{"formula": "Hf2ZrN2", "sg": "R3m", "xc": "r²SCAN", "magnetic moment per atom [Bohr magnetons per atom]": 0.00}